Computed values

A neutral titanium antisite on the ruthenium site (Ti_Ru) in CuRu2Ti3 in No. 123 (vs. pure elements, 24 atoms/cell) was studied in r2SCAN+SOC (remark: doubtful: it includes the strain energy of another functional's geometry), where its E_form equals 2.16 eV.
Within r2SCAN+D3(BJ), an atomically thin sheet of V2MgCl6 in No. 12 (2 layers thick) (remark: not the ground state) is found to have a total magnetic moment per atom of 0.67 Bohr magnetons per atom.
Within DFT (PBEsol), a neutral Ga vacancy (site 1 of 5) in InGa5AlP7 in Imm2 (28-atom cell, from the pure elements) is found to have an E_form of 4.42 eV.
Within hybrid DFT (HSE06), Ti3Te5 in No. 2 is found to have a near-Fermi-level density of states (DOS, window half-width ≈ 0.4 eV) of 0.453 states/eV per atom.
Within hybrid DFT (HSE06), lithium incorporated on the palladium sublattice (Li_Pd) (14-fold site) in In3AuPd5 in No. 193 (substituted fraction x = 1/20) is found to have a ΔE_sub of -0.01 eV.
Within rev-vdW-DF2, an atomically thin sheet of tantalum diselenide (TaSe2) in No. 64 (3 layers thick) is found to have a near-Fermi-level density of states (DOS, window half-width ≈ 0.2 eV) of 0.844 states/eV per atom.
Ti2CSb in R-3m was studied in hybrid DFT (HSE06) (remark: doubtful: it includes the strain energy of another functional's geometry), where its formation energy equals -0.75 eV per atom.
A neutral ruthenium antisite on the vanadium site (Ru_V) in Ru3VSi2 in No. 123 (vs. pure elements, 24 atoms/cell) was studied in hybrid DFT (HSE06) (remark: doubtful: it includes the strain energy of another functional's geometry), where its E_form equals 1.37 eV.
Within WC, the (110) facet of L10 NiFe (slab thickness = 3.5 Å) is found to have a total magnetic moment per atom of 1.82 Bohr magnetons per atom.
AlNi4Y in No. 65 was studied in hybrid DFT (HSE06), where its near-Fermi-level density of states (DOS, window half-width ≈ 0.4 eV) equals 0.378 states/eV per atom.
Within hybrid DFT (HSE06), a neutral Al-on-As antisite in Ga3AlAs2Sb2 in Cmm2 (32-atom cell, from the pure elements) (remark: doubtful: it includes the strain energy of another functional's geometry) is found to have an E_form of 2.77 eV.
Ge substituting for Sb (site 1 of 2) in In6AlP5Sb2 in P1 (1 in 4) was studied in r2SCAN+D3(BJ) (remark: doubtful: it includes the strain energy of another functional's geometry), where its ΔE_sub equals 0.63 eV.